{"compound": "zinc-blende aluminum arsenide", "system": "interstitial P (Pᵢ), in the q = -1 charge state", "method": "r²SCAN", "nearest-neighbor P–Al distance [Å]": 2.26, "P–Al stretching force constant for the nearest Al atom [eV/Å²]": 9.8, "nearest-neighbor P–As distance [Å]": 2.31, "P–As stretching force constant for the nearest As atom [eV/Å²]": 9.9, "d(P–Al) for the 2nd–3rd nearest Al atoms [Å]": 2.41, "k_stretch(P–Al) for the 2nd–3rd closest Al atoms to P [eV/Å²]": 4.5}